| formula | space group | theory | heat of formation [eV per atom] |
|---|---|---|---|
| AlCoTh | C2/m | r²SCAN | -0.4 |
| TiLa2O4S | Imm2 | r²SCAN | -3.3 |
| ordered In0.5Ga0.5Te | I4/mcm | HSE06+D3 | -0.3 |
| Y2AsPo5 | Amm2 | r2SCAN+rVV10 | -0.8 |
| BiLi3SeBr4 | R3m | r2SCAN+D4 | -1.3 |
| LiZnCoF6 | P42nm | r2SCAN+U | -2.5 |
| Li2GeSe3 | Cmc2_1 | HSE06 | -0.9 |
| ThC4 | C2/m | r²SCAN | -0.1 |
| Ga7As5Se2Br2 | Imm2 | r2SCAN+rVV10 | -0.6 |
| Nb2CsHO5 | P2 | r²SCAN | -2.3 |
| Pb4In4Ca | I4/mmm | r²SCAN | -0.1 |
| AgBaSeF | P4/nmm | r2SCAN+rVV10 | -2.3 |